{"compound": "(010) ordered In0.5Ga0.5P surface", "space_group": "Cm", "system": "6.0 Å film", "method": "PBEsol+D3(BJ)", "electron affinity [eV]": 4.7}